ScAg2Al (100) surface [Fm-3m], outermost layer half a layer of Ag, subsurface ScAl by r2SCAN => outer atoms move out from slab middle (Ag) -0.15 Å
3R delafossite YCuO2 (01-15) surface, outermost layer half a layer of Cu, subsurface YO2 by r2SCAN => outer atoms move out from slab middle (Cu) -1.02 Å
DyFeO3 orthoferrite (100) surface, outermost layer 2 O, subsurface Dy by r2SCAN+U => outer atoms move out from slab middle (O) -0.24 Å
Ti3WIr2 [Cmmm], (130) surface, ending in half a plane of Ti over WIr2 by r2SCAN => outer atoms move out from slab middle (Ti) -0.15 Å
Zr6MnTe2 [P-62m], (10-10) surface, ending in Zr over Te by r2SCAN => outer atoms move out from slab middle (Zr) -0.37 Å
YPd2Ga3 (0001) surface [P6/mmm], outermost layer half a layer of Ga, subsurface YPd2 by r2SCAN => outer atoms move out from slab middle (Ga) -0.21 Å
Na2Pd3O4 [Immm], (011) surface, ending in half a plane of Pd over O by r2SCAN => outer atoms move out from slab middle (Pd) -0.83 Å
Bi2(SO4)3 (0001) surface [R-3], outermost layer BiO3, subsurface S3O3 by r2SCAN => outer atoms move out from slab middle (O) -0.23 Å, outer atoms move out from slab middle (Bi) -0.81 Å